r²SCAN gives the complex formed by a carbon vacancy defect and a nitrogen-for-carbon substitution (Vac(C)–N(C)) in 4H-CSi (hexagonal and quasi-cubic C sites, net spin 0 μB at charge +3 and 1 μB at charge +2, metastable configuration at charge +2) (remark: the pair isn't bound at some charges; such values missed their lab check) a relaxation energy (charge +3, from the geometry of charge +2) of 0.57 eV, a Huang Rhys factor (charge +3, from the geometry of charge +2) of 13, an effective phonon energy (charge +3, along the +3/+2 configuration coordinate) of 40 meV, a relaxation energy (charge +2, from the geometry of charge +3) of 0.53 eV, a Huang Rhys factor (charge +2, from the geometry of charge +3) of 12 and an effective phonon energy (charge +2, along the +3/+2 configuration coordinate) of 39 meV.